Computed values

According to r2SCAN+rVV10, cation-codoped polar orthorhombic HfO2 containing Sc (3.12% of cation sites) and Ta (3.12% of cation sites) (zero stress, single Hf30ScTaO64 SQS, single domain, axis 1 ∥ long axis, axis 3 ∥ P (fluorite reference)) has an electronic (clamped-ion) part of the piezoelectric coefficient e33 of 0.63 C/m2, a piezoelectric tensor component e33, internal-displacement contribution of -2.01 C/m2 and a clamped-ion elastic constant C33 of 455 GPa.

At the r2SCAN+rVV10 level, polar o-ZrO2 with 12.5% of the cations replaced by Bi and 3.12% of the O sites left vacant as compensation (zero stress, single Zr28Bi4O62 SQS, single domain, axis 1 ∥ long axis, axis 3 ∥ P (fluorite reference)) shows an electronic (clamped-ion) part of the piezoelectric coefficient e33 of 0.64 C/m2, a piezoelectric tensor component e33, internal-displacement contribution of -2.48 C/m2 and a clamped-ion elastic constant C33 of 390 GPa.

According to r2SCAN+rVV10, wurtzite-type Al0.75Sc0.25N with lanthanum substituted on 16.7% of the cation sites ((0001) film, +1% epitaxial strain, one Al28Sc12La8N48 SQS supercell, single-domain state) has an electronic (clamped-ion) part of the piezoelectric coefficient e33 of -0.59 C/m2, a piezoelectric tensor component e33, internal-displacement contribution of 2.84 C/m2 and a clamped-ion elastic constant C33 of 324 GPa.

At the r2SCAN+rVV10 level, wurtzite AlN with Zn on 8.33% of the cation sites and Hf on 8.33% of the cation sites ((0001) film at +3% biaxial strain, one quasi-random Al40Zn4Hf4N48 cell, single domain) shows an electronic (clamped-ion) part of the piezoelectric coefficient e33 of -0.33 C/m2, a piezoelectric tensor component e33, internal-displacement contribution of 2.86 C/m2 and a clamped-ion elastic constant C33 of 392 GPa.

According to r2SCAN+rVV10, polar o-ZrO2 with 12.5% of the cations replaced by B and 3.12% of the O sites left vacant as compensation (zero stress, single Zr28B4O62 SQS, single domain, axis 1 ∥ long axis, axis 3 ∥ P (fluorite reference)) (remark: the polar phase is strongly distorted) has an electronic (clamped-ion) part of the piezoelectric coefficient e33 of 0.44 C/m2, a piezoelectric tensor component e33, internal-displacement contribution of -1.22 C/m2 and a clamped-ion elastic constant C33 of 446 GPa.

At the r2SCAN+rVV10 level, polar o-HfO2 with 6.25% of the cations replaced by Dy and 1.56% of the O sites left vacant as compensation (zero stress, single Hf30Dy2O63 SQS, single domain, axis 1 ∥ long axis, axis 3 ∥ P (fluorite reference)) shows an electronic (clamped-ion) part of the piezoelectric coefficient e33 of 0.58 C/m2, a piezoelectric tensor component e33, internal-displacement contribution of -1.95 C/m2 and a clamped-ion elastic constant C33 of 443 GPa.

According to r2SCAN+rVV10, wurtzite Al0.75Sc0.25N:Si with 6.25% cation-site substitution and 2.08% of cation sites vacant for charge compensation ((0001) film, -3% epitaxial strain, one Al32Sc12Si3N48 SQS supercell, single-domain state) has an electronic (clamped-ion) part of the piezoelectric coefficient e33 of -0.67 C/m2, a piezoelectric tensor component e33, internal-displacement contribution of 2.10 C/m2 and a clamped-ion elastic constant C33 of 448 GPa.

According to r2SCAN+rVV10, wurtzite-type Ga0.75Sc0.25N with boron substituted on 2.08% of the cation sites (σ = 0, monodomain, single SQS configuration, Ga35Sc12BN48) has an electronic (clamped-ion) part of the piezoelectric coefficient e33 of -0.88 C/m2, a piezoelectric tensor component e33, internal-displacement contribution of 2.41 C/m2 and a clamped-ion elastic constant C33 of 386 GPa.